DFT results

- Se-doped GaAs (F-43m, 8.1×10²⁰ cm⁻³, 3.7% of As sites substituted), neutral dopants on a regular lattice, r2SCAN cell of the dopant-free crystal, SOC off: HSE06 on r²SCAN geometries (remark: not checked against measurements) energy of the L valley above the CBM (undoped) 0.405 eV, L-valley energy shift with respect to the CB edge due to doping 0.075 eV
- Tl-doped SiGe (F-43m, 3.7×10²⁰ cm⁻³, 1.56% of Ge sites substituted), neutral dopants arranged periodically in an ordered alloy, fixed undoped r2SCAN cell, without spin-orbit interaction: DFT (r2SCAN) (remark: not checked against measurements) energy of the L valley above the CBM (undoped) 0.421 eV, L-valley energy shift with respect to the CB edge due to doping -0.005 eV
- Cd-doped GaAs (F-43m, 8.1×10²⁰ cm⁻³, 3.7% of Ga sites substituted), neutral dopants on a regular lattice, r2SCAN cell of the dopant-free crystal, SOC off: TASK on r²SCAN geometries (remark: not checked against measurements) energy of the L valley above the CBM (undoped) 0.337 eV, L-valley energy shift with respect to the CB edge due to doping 0.018 eV